First-principles data

Formula  Symmetry  Case  Theory  Remark  Result  experiment
hexagonal PbSiGe<sub>3</sub>O<sub>9</sub>  P-6c2, #188  -  r2SCAN meta-GGA  -  volume 13 Å³/atom  -
tetragonal Zr<sub>4</sub>MoIn<sub>3</sub>  P4/mmm, #123  neutral zirconium vacancy (12-fold site), 32-atom host supercell  DFT (PBEsol)  -  density of states within about 0.4 eV of the Fermi level 0.605 states/eV per atom  -
hexagonal vanadium diselenide  P-6m2, #187  sheet, 3-layer  SCAN+rVV10  -  largest spin moment on one atom 1.146 μB  -
rhombohedral Ba<sub>2</sub>SrSi<sub>3</sub>O<sub>9</sub>  R-3m, #166  -  PBEsol+D3  doubtful: it includes the strain energy of another functional's geometry  energy of mixing from BaSiO3 and SrSiO3 in the R-3m structure 12.43 meV/atom  -
(100) monoclinic Fe<sub>2</sub>Co<sub>3</sub>Ni<sub>4</sub> surface  C2/m, #12  10.0 Å slab  TM  doubtful: it includes the strain energy of another functional's geometry  surface energy 3.2 J/m2  -
monoclinic zirconium germanate  C2/c, #15  ruthenium-for-zirconium substitution, site fraction 1/4  WC  -  net spin moment of the cell 2 μB; largest spin moment on one atom 1.382 μB  -
tetragonal Y<sub>2</sub>RuCo  P4/mmm, #123  nickel-for-cobalt substitution, site fraction 1/8  DFT (PBEsol)  -  density of states within about 0.4 eV of the Fermi level 0.760 states/eV per atom; net spin moment of the cell 0.014 μB  -
RbKZnGe  Amm2  neutral Zn vacancy, 32-atom cell, from the pure elements  AM05  doubtful: it includes the strain energy of another functional's geometry  defect formation energy 1.1 eV  -
CoPt2Ni3  P3m1  (11-20) surface, 3.9 Å film  DFT (PBEsol)  -  surface energy 2.4 J/m2  -
(101) tetragonal Tl<sub>2</sub>SeBr<sub>6</sub> surface  I4/m, #87  5.9 Å slab  GAM  -  electron affinity 4.5 eV  -
tetragonal YRh<sub>4</sub>CuGa<sub>2</sub>  P4/mmm, #123  neutral yttrium vacancy, 32-atom cell, μ<sub>i</sub> = μ<sub>i</sub>(pure element)  r2SCAN meta-GGA  -  defect formation energy 3.8 eV  -
rhombohedral HfTiN<sub>2</sub>  R-3m, #166  neutral antisite hafnium on the titanium sublattice, 28-atom cell, μ<sub>i</sub> = μ<sub>i</sub>(pure element)  DFT (PBEsol)  -  defect formation energy 0.1 eV  -
AlGaSi2O6  P31m, trigonal  -  HSE06 hybrid DFT  -  density 3.642 g/cm³; mean distance to the nearest neighbour 1.790 Å; lattice constant a 4.628 Å; lattice constant c 6.117 Å; mean distance from Ga to its 3 nearest neighbours 1.949 Å; mean distance from Al to its 3 nearest neighbours 1.806 Å  -
Pb12S10TeSe  C2/m  -  r2SCAN meta-GGA  doubtful  mean electron mass 0.17 m_e  -
(100) tetragonal La<sub>2</sub>Zn<sub>2</sub>In surface  P4/mbm, #127  10.8 Å slab  r2SCAN+SOC  -  density of states within about 0.2 eV of the Fermi level 0.816 states/eV per atom  -
(010) orthorhombic Sr<sub>4</sub>Ag surface  Fdd2, #43  11.3 Å slab  r2SCAN meta-GGA  -  surface energy 0.5 J/m2  -
copper(III) fluoride  -  bromine-for-fluorine substitution in a sheet, site fraction 1/24  MS1  doubtful: it includes the strain energy of another functional's geometry  substitution energy 1.6 eV  -
K2MnH6  Fm-3m, #225  -  LDA (VWN)  doubtful  hole mass (harmonic mean over directions) 2.780 m_e  -
monoclinic Ga<sub>6</sub>PSb<sub>5</sub>  Pm, #6  silicon-for-gallium substitution (site 2 of 6), site fraction 1/12  DFT (PBEsol)  -  density of states within about 0.4 eV of the Fermi level 0.100 states/eV per atom  -
Co3PdNi  Cmcm  -  EAM (force field)  -  volume 12 Å³/atom  -
(110) FeB-type titanium monosilicide surface  Pnma, #62  9.5 Å slab  r2SCAN meta-GGA  -  density of states within about 0.2 eV of the Fermi level 0.496 states/eV per atom  -
Hf3Ni4Ge2Si2  C2/m  Ga substituting for Si, 1 in 6  PET-OMat-S (machine-learned potential)  -  substitution energy 0.8 eV  -
Sr2AgGeSi2  Fmmm  neutral O interstitial, 24-atom cell  rMS-RPBEl  doubtful: the average over energy may be far from the value at the Fermi level itself, and can even change the other way  density of states within about 0.4 eV of the Fermi level 0.231 states/eV per atom  -
(11-20) hexagonal Hf<sub>2</sub>AsP surface  P6<sub>3</sub>/mmc, #194  7.4 Å slab  r2SCAN meta-GGA  -  work function 4.0 eV  -
Hg3S2Se  P3m1  (11-20) surface, 6.3 Å film  r2SCAN+D4  -  surface energy 0.3 J/m2  -
tetragonal AgZn<sub>2</sub>AlS<sub>4</sub>  I-42m, #121  -  HSE12s  -  calculated widest gap near the Fermi level 3.257 eV; calculated gap between filled and empty levels 3.257 eV  -
monoclinic TiNi<sub>3</sub>  C2/m, #12  cobalt-for-nickel substitution (site 1 of 2), site fraction 1/27  r2SCAN meta-GGA  doubtful: the average over energy may be far from the value at the Fermi level itself, and can even change the other way  density of states within about 0.4 eV of the Fermi level 0.526 states/eV per atom  -
tetragonal ZrMnGa<sub>5</sub>  P4/mmm, #123  aluminum-for-gallium substitution (12-fold site), site fraction 1/20  DFT (PBEsol)  doubtful  net spin moment of the cell 4.28 μB; largest spin moment on one atom 1.184 μB  -
cubic barium stannate  Pm-3m, #221  scandium-for-barium substitution, Sc doping level: 25%  HSE06 hybrid DFT  -  calculated widest gap near the Fermi level 2.740 eV; calculated gap between filled and empty levels 0.000 eV  undoped BaSnO3 (Pm-3m): band gap = 3.0 eV
trigonal KCaBiI<sub>6</sub>  P312, #149  -  DFT (PBEsol)  without LO-TO splitting  top optical phonon 183 cm-1  -
RhAu8  I4/mmm  (001) surface, 6.1 Å film  HSE06 hybrid DFT  -  calculated band gap 0.0 eV  -
orthorhombic La<sub>2</sub>ScTaO<sub>7</sub>  Imma, #74  -  r2SCAN meta-GGA  -  calculated widest gap near the Fermi level 3.973 eV; calculated gap between filled and empty levels 3.973 eV  -